First-principles data

* KHoTi₂O₆ [Pmc2₁]: DFT-PBEsol minimum principal piezoelectric strain coefficient for a field along the polar axis -5.1 pC/N, maximum thickness-shear electromechanical coupling coefficient k² 33.4 %, largest thin-film transverse piezoelectric coefficient e31,f 3.15 C/m², maximum energy harvesting figure of merit e31,f²/ε 18.2 GPa
* Cs2W3O9(TeO3) [P63]: DFT (r2SCAN) minimum principal piezoelectric strain coefficient for a field along the polar axis -4.1 pC/N, maximum thickness-shear electromechanical coupling coefficient k² 8.9 %, largest thin-film transverse piezoelectric coefficient e31,f 0.76 C/m², maximum energy harvesting figure of merit e31,f²/ε 5.4 GPa
* CeZr₂O₆ [Pca2₁]: DFT-PBEsol minimum principal piezoelectric strain coefficient for a field along the polar axis 0.2 pC/N, maximum thickness-shear electromechanical coupling coefficient k² 1.9 %, largest thin-film transverse piezoelectric coefficient e31,f 1.63 C/m², maximum energy harvesting figure of merit e31,f²/ε 9.1 GPa
* Rb3TeO3F3 [R3]: DFT (r2SCAN) minimum principal piezoelectric strain coefficient for a field along the polar axis -4.6 pC/N, maximum shear-mode piezoelectric charge coefficient 20.0 pC/N, maximum thickness-shear electromechanical coupling coefficient k² 5.8 %
* Na₄Nb₃SbO₁₂ [R3c]: DFT (r2SCAN) minimum principal piezoelectric strain coefficient for a field along the polar axis -2.4 pC/N, maximum thickness-shear electromechanical coupling coefficient k² 13.3 %, largest thin-film transverse piezoelectric coefficient e31,f 2.19 C/m², maximum energy harvesting figure of merit e31,f²/ε 11.8 GPa